Simulation summary

We ran r2SCAN meta-GGA on substitutional Al on the Ga site near the a-SiO2/a-InGaZnO4 interface, model 2 (6.4 Å into the a-InGaZnO4 from interface 1) (remark: one site in one model; shallow levels aren't counted) and found that its stable charge across the gap of amorphous InGaZnO4 is 0.00 e.
We ran HISS on V_O defect in the interface region of a-Al2O3 on a-InGaZnO4 (1.2 Å into the a-Al2O3 from interface 1) (remark: one site in one model; shallow levels aren't counted; includes a wider rearrangement of the stack; a lower structure may be missing) and found that its stable charge across the gap of amorphous InGaZnO4 is 2 e.
We ran HSE06 hybrid DFT on V_O defect in the interface region of a-HfO2 on a-InGaZnO4 (at a depth of 1.8 Å in amorphous HfO2 from interface 2, 3-fold coordinated by Hf) (remark: one site in one model; shallow levels aren't counted; the defect moves or rebonds away from this site; a lower structure may be missing) and found that its stable charge across the gap of amorphous InGaZnO4 is 2 e.